Computed values

We ran PBE0-D3(BJ) on the gas-phase reaction VCl2 → VCl + Cl and found that its d_reactant(V-Cl), leaving ligand is 2.190 Å, its Σ(Wiberg-Mayer bond orders) to the leaving ligand is 0.82, its reciprocal of the compliance constant of the bond that breaks is 224 N/m, its q_Bader(LG), reactant (LG = leaving group) is -0.67 e and its electronic dissociation energy to unrelaxed fragments is 462 kJ/mol.